Computed values

monoclinic RbLiSnO2 [#12]
functional: optB86b-vdW
calculated band gap: 2.14 eV

Y4Nb3O12(AsO4) [P2]
functional: G0W0 with spin-orbit coupling
calculated band gap: 5.95 eV

hexagonal CaIr3BeB [#187]
functional: r²SCAN
calculated band gap: 0.00 eV

trigonal LuAgSe2 [#164]
functional: HSE06
calculated band gap: 1.97 eV

rhombohedral NaUO3F [#160]
functional: HSE06
calculated band gap: 3.55 eV

trigonal CaZn2As2 [#164]
functional: GW (G₀W₀@r²SCAN)
calculated band gap: 1.45 eV

BaAuTeF [P4/nmm]
functional: r²SCAN+rVV10
calculated band gap: 0.88 eV

monoclinic TcAgP4 [#12]
functional: r²SCAN
calculated band gap: 0.00 eV

tetragonal BeB2Te4 [#82]
functional: G0W0 with spin-orbit coupling
calculated band gap: 1.54 eV

orthorhombic Rb2HfAs2 [#72]
functional: HSE06
calculated band gap: 1.23 eV

orthorhombic BaPb(CO3)2 [#25]
functional: DD-r²SCANH with spin-orbit coupling
calculated band gap: 5.63 eV

chalcopyrite CaGeN2
functional: GW (G₀W₀@r²SCAN)
calculated band gap: 4.33 eV

monoclinic Ga2SnI4 [#12]
functional: DD-RSH-CAM with spin-orbit coupling
calculated band gap: 1.83 eV

trigonal Hf2N2S [#164]
functional: HSE06
calculated band gap: 1.76 eV

tetragonal NiPdBe2 [#123]
functional: PBEsol
calculated band gap: 0.00 eV

rutile zinc fluoride
functional: DD-r²SCANH with spin-orbit coupling
calculated band gap: 9.44 eV
measured: band gap = 7.0 eV

triclinic AgNbCl6 [#1]
functional: r²SCAN+rVV10
calculated band gap: 1.78 eV

rhombohedral Ba3Ge2O4Te3 [#160]
functional: HSE06
calculated band gap: 2.38 eV
measured: band gap = 2.08 eV (trigonal)

pyrochlore yttrium dititanate
functional: PBE0
calculated band gap: 5.30 eV

monoclinic CsWO3(OH) [#14]
functional: HSE06
calculated band gap: 6.38 eV

rhombohedral zinc hexafluorostannate [#148]
functional: r²SCAN
calculated band gap: 4.64 eV

cubic TiTaMo2 [#225]
functional: r²SCAN
calculated band gap: 0.00 eV

trigonal palladium thiophosphate [#164]
functional: HSE06+D3
calculated band gap: 2.60 eV
measured: optical gap = 2.2 eV (approximate value)

orthorhombic Sr2Ca [#62]
functional: HSE06
calculated band gap: 0.00 eV